Simulation summary

a-SiO2 slab with 4.1 surface OH per nm², reaction [CH3O3S]* + Ru(tmm)(CO)3 → [CH3O3S]Ru(tmm)(CO)2* + CO (Ru(tmm)(CO)3 = tricarbonyl(trimethylenemethane)ruthenium) at a full inhibitor layer of methanesulfonic acid (bound by MeSO3H + OH* → CH3SO3* + H2O; 3.4 per nm²), 1.45 nm² periodic slab model
functional: r2SCAN+rVV10
remark: not checked against measurements; from a constrained structure, not a true saddle; one patch of a glass that a learned potential made; the slab has a lower form
ETS − E(separated reactants): 1.76 eV
activation barrier from the adsorbed state: 2.43 eV

amorphous Si3N4, surface groups: 4.3 NH2/nm² + 4.3 NH/nm², reaction N-H* + MoO2Cl2 → N-MoO2Cl* + HCl at a full inhibitor layer of 2,2,6,6-tetramethyl-3,5-heptanedione (enol) (bound by Hthd + NH2* → C11H19O2* + NH3; 1.7 per nm²), 1.16 nm² periodic slab model
functional: r2SCAN+rVV10
remark: not checked against measurements; from a constrained structure, not a true saddle; its edge-sharing tetrahedra may be unusually reactive; one patch of a glass that a learned potential made; the slab has a lower form
ETS − E(separated reactants): 1.17 eV
activation barrier from the adsorbed state: 1.58 eV

clean ruthenium (0001) surface, reaction Hf(NMe2)4 → C8H23HfN4* + H* (by C-H scission; Hf(NMe2)4 = tetrakis(dimethylamido)hafnium) at a full inhibitor layer of pivalic acid (bound by tBuCOOH → C5H9O2* + ½ H2; 3.8 per nm²), 1.57 nm² periodic slab model
functional: rev-vdW-DF2//r2SCAN+rVV10
remark: not checked against measurements
ETS − E(separated reactants): 1.11 eV
activation barrier from the adsorbed state: 1.69 eV
TS energy on the inhibited surface relative to that on the uninhibited surface, each at its best site: 3.95 eV
final-state energy with products adsorbed, relative to reactants at infinite separation: 0.54 eV

bare Cu(111), reaction HfCl4 → HfCl3* + Cl* at a full inhibitor layer of diethyl sulfide (bound by Et2S → C4H9S* + ½ H2; 2.7 per nm²), 1.48 nm² cell
functional: r2SCAN+rVV10
remark: not checked against measurements; a higher saddle may lie on the way; the inhibitors move aside, over an unknown barrier
ETS − E(separated reactants): -0.85 eV
activation barrier from the adsorbed state: 0.27 eV
TS energy on the inhibited surface relative to that on the uninhibited surface, each at its best site: 0.26 eV

bare W(110), reaction Hf(MeCp)2Me(OMe) → C14H19HfO* + H* (by C-H scission; Hf(MeCp)2Me(OMe) = methoxo(methyl)bis(methylcyclopentadienyl)hafnium) at a full inhibitor layer of 3-hexyne (bound by hexyne → C6H9* + ½ H2; 3.4 per nm²), less one molecule per cell,, 1.48 nm² cell
functional: r2SCAN+rVV10
remark: not checked against measurements; an unconfirmed saddle
ETS − E(separated reactants): 0.14 eV
activation barrier from the adsorbed state: 1.11 eV
TS energy on the inhibited surface relative to that on the uninhibited surface, each at its best site: 3.08 eV

a-Al2O3 slab with 7.2 surface OH per nm², reaction O-H* + AlMe2(OiPr) → O-AlMe(OiPr)* + CH4 (AlMe2(OiPr) = isopropoxodimethylaluminium) at a full inhibitor layer of acetylacetone (enol) (bound by Hacac + OH* → C5H7O2* + H2O; 3.6 per nm²), 1.11 nm² periodic slab model
functional: HSE06-D3(BJ)//r2SCAN+rVV10
remark: not checked against measurements; one patch of a glass that a learned potential made; the slab has a lower form
ETS − E(separated reactants): 0.09 eV
activation barrier from the adsorbed state: 1.66 eV
TS energy on the inhibited surface relative to that on the uninhibited surface, each at its best site: 1.97 eV
final-state energy with products adsorbed, relative to reactants at infinite separation: -1.79 eV
ΔEr for non-interacting reactants going to non-interacting products: -1.80 eV

a-HfO2 slab with 6.7 surface OH per nm², reaction [C6H5N]H* + HfCp(NMe2)3 → [C6H5N]Hf(C5H5)(NMe2)2* + HNMe2 (HfCp(NMe2)3 = (cyclopentadienyl)tris(dimethylamido)hafnium) at a full inhibitor layer of aniline (bound by aniline + OH* → C6H6N* + H2O; 4.2 per nm²), less one molecule per cell,, 1.19 nm² periodic slab model
functional: HSE06-D3(BJ)//r2SCAN+rVV10
remark: not checked against measurements; an unconfirmed saddle; one patch of a glass that a learned potential made
ETS − E(separated reactants): 0.89 eV
activation barrier from the adsorbed state: 1.79 eV